(100) BaAl4 surface (space group I4/mmm), 9.0 Å slab; r²SCAN; work function 3.50 eV
(110) NiFe surface (space group P4mm), 7.1 Å slab; GGA-PBE; work function 4.50 eV